First-principles data

| formula | symmetry | system | theory | remark | result |
|---|---|---|---|---|---|
| CuAu-I ordered InGaAs2 | P-4m2 | Si on Ga's site next to interstitial H, In and Ga in alternate (001) planes (the real alloy is mostly random), charge 0, Cs symmetry, local vibrational mode: the 2nd highest of 5, a bend or wag of H across its bond to Si | PBEsol at r²SCAN's lattice | - | harmonic wavenumber (64-site cell, one k-point) 835 cm-1 |
| low quartz (O2Si) | - | C–C complex (C_{Si}–C_{Si}), charge +1, C1 symmetry, local vibrational mode: the 4th highest of 5 | r²SCAN | its lab check passed, but had no case like this; may lie within the host's longitudinal optical band | harmonic wavenumber 1290 cm-1; harmonic wavenumber (¹³C in place of ¹²C at both of the defect's C) 1269 cm-1; harmonic wavenumber (¹⁸O in place of ¹⁶O at an O 1.33 Å from the defect's C) 1279 cm-1 |
| H-saturated Si(100)-2×1 (two H per dimer, one on each Si) | - | band of the bend of SiH bonded to three Si (4 modes per cell) at the reacting site before the step Si-H* + SiMe3Cl → Si-SiMe3* + HCl, 1.2 nm² cell | r²SCAN+rVV10 | - | harmonic wavenumber (intensity-weighted mean) 619 cm-1; harmonic wavenumber with D in place of H 458 cm-1 |
| monoclinic O2Zr | - | C in an interstitial position, charge +4, C1 symmetry, local vibrational mode: the 3rd highest of 4, mostly of atoms other than the defect's C | HSE06 at r²SCAN's lattice | its lab check passed, but had no case like this; the structure may be metastable in r2SCAN | harmonic wavenumber 1123 cm-1 |
| α-Al2O3 | - | H–H complex (H_{i}–H_{i}), charge 0, Ci symmetry, local vibrational mode: the 2nd highest of 5, mainly a rattling of the whole H2 molecule | PBEsol at r²SCAN's lattice | - | harmonic wavenumber 1266 cm-1 |
| β-Si3N4(0001) (NH2: 6.0 nm⁻², NH: 6.0 nm⁻²) | - | band of the rock of NH2 bonded to Si (the higher in wavenumber of 2 such; 4 modes per cell) at the reacting site after the step N-H* + MoCl5 → N-MoCl4* + HCl, 1.5 nm² cell | r²SCAN+rVV10 | such values missed their lab check in r2SCAN+rVV10; the product may have lower forms | harmonic wavenumber (intensity-weighted mean) 899 cm-1; harmonic wavenumber with D in place of H 723 cm-1 |
| H-covered Ge(111) surface | - | band of the bend of GeH bonded to three Ge (2 modes per cell) at the reacting site before the step GeH3(g) + H* → GeH4(g) (at a surface Ge atom), 1.2 nm² cell | rev-vdW-DF2 | - | harmonic wavenumber (intensity-weighted mean) 531 cm-1 |
| amorphous HfO2 surface with 6.7 OH groups per nm² | - | band of the O-H stretch of hydrogen-bonded OH bonded to two Hf (the lower in wavenumber of 2 such; one mode per cell), 1.2 nm² cell | rev-vdW-DF2 | such values missed their lab check in r2SCAN+rVV10; one small patch, and a learned potential made the glass | harmonic wavenumber 2505 cm-1 |
| 4H-SiC | P63mc | B on Si's site next to interstitial C, 4H polytype, charge -1, Cs symmetry, local vibrational mode: the highest of 3, shared by the defect's B and C | HSE06 at r²SCAN's lattice | - | harmonic wavenumber 1322 cm-1 |
| gaseous Ir(O)H2 | - | name: dihydridooxoiridium | ωB97X-D3(BJ) | - | harmonic wavenumber (mode 1 of 6 in ascending order) 455 cm-1; harmonic wavenumber (mode 2 of 6 in ascending order) 541 cm-1; harmonic wavenumber (mode 3 of 6 in ascending order) 763 cm-1; harmonic wavenumber (mode 4 of 6 in ascending order) 1013 cm-1; harmonic wavenumber (mode 5 of 6 in ascending order) 2308 cm-1; harmonic wavenumber (mode 6 of 6 in ascending order) 2325 cm-1 |
| wurtzite GaN | - | N–S complex (N_{i}–S_{N}), charge 0, Cs symmetry, local vibrational mode: the 3rd highest of 4, an asymmetric Ga-S-Ga stretch, in a phonon gap | r²SCAN | its lab check passed, but had no case like this | harmonic wavenumber 524 cm-1; harmonic wavenumber (³⁴S in place of ³²S at the defect's S) 514 cm-1 |
| hydroxylated cubic bixbyite In2O3(111) at a bridging OH coverage of 3.4 per nm² | - | band of the O-H stretch of weakly hydrogen-bonded OH bonded to three In (the higher in wavenumber of 2 such; one mode per cell) at the reacting site after the step O-H* + HfCl4 → O-HfCl3* + HCl, 1.8 nm² cell | r²SCAN+rVV10 | such values missed their lab check in r2SCAN+rVV10; the product may have lower forms | harmonic wavenumber 3647 cm-1; harmonic wavenumber with D in place of H 2656 cm-1 |